Computed values

Crystal	Case	Theory	Intrinsic atomic orbital partial charge on vanadium [e]	IAO atomic charge of the chlorine ligand [e]	Mean partial charge per coordinated hydroxide in the intrinsic atomic orbital basis [e]	oxo oxygen partial charge from intrinsic atomic orbital analysis [e]	Maximum hydrogen IAO charge [e]	Atomic spin population of vanadium
aqueous [VOCl(OH)3]²⁻	distorted trigonal bipyramidal, doublet	ωB97M-V/SMD//B3LYP-D4 with no outer waters	1.36	-0.73	-0.62	-0.77	0.367	1.08